DD-RSH-CAM with spin-orbit coupling predicts that the indium gallium sulfide InGaS3 (#36) has a calculated excess of the least direct gap over the band gap by DD-RSH-CAM of 0.14 eV.